## SiO2 in P3121, trigonal, α-quartz structure, uniaxial tension along [2-1-10], all other stress components relaxed
RPBE results
remark: not checked against measurements; in r2SCAN an instability sets in before the peak; the crystal gives way abruptly
engineering tensile strain at the peak stress: 30 %

## low-density a-InGaZnO4 (ρ = 5.24 g/cm³), O atom (bonded to 2 In and 1 Ga; 3.99 Å from the defect) at an O vacancy holding two H (charge 0; as two H on metals; the missing O was bonded to 2 In and 2 Zn; nearest metals Zn at 2.1 Å, In at 2.2 Å, Zn at 2.6 Å, In at 3.2 Å and Ga at 3.4 Å)
HSE06 on r2SCAN geometries results
remark: such values missed their lab check; a learned potential made the glass; includes a lasting rearrangement of the glass
quadrupole coupling C_Q of ¹⁷O: 5.39 MHz